transition-state theory on optB88-vdW//r²SCAN+rVV10 (no better than guessing on published processes) gives the initial uptake of tricarbonyl(trimethylenemethane)ruthenium after the inhibitor acetylacetone (enol) (100 Pa; a full layer wherever it stays) on pristine Ru(0001) compared to a-TiO2 with a surface OH density of 4.1 per nm² (under 10 Pa of precursor) (remark: r2SCAN+rVV10 missed its lab check on sticking probabilities; first steps on ideal surfaces, not a film's selectivity; one patch of a glass that a learned potential made; the limits are for a further step that takes 1 s or no time; this approach missed its lab check on selectivity; uptake on Ru(0001) is rough) a lower bound on the orders of magnitude by which uptake is faster on Ru(0001) than on TiO2 at 150 °C of 0.9 and an upper bound on log10 of the uptake-rate ratio, Ru(0001) to TiO2, at 150 °C of 3.9.